Calculated properties

According to G0W0@ωB97X-D3(BJ)//ωB97X-D3(BJ), gaseous PhCOOH (name: benzoic acid) (remark: not checked against measurements) has an ionisation energy of occupied level 16, counted from the highest, degenerate levels grouped of 20.1 eV, an ionisation energy of occupied level 17, counted from the highest, degenerate levels grouped of 21.6 eV, an ionisation energy of occupied level 18, counted from the highest, degenerate levels grouped of 24.2 eV, an ionisation energy of occupied level 19, counted from the highest, degenerate levels grouped of 26.9 eV, an ionisation energy of occupied level 20, counted from the highest, degenerate levels grouped of 31.5 eV and an ionisation energy of occupied level 21, counted from the highest, degenerate levels grouped of 34.2 eV.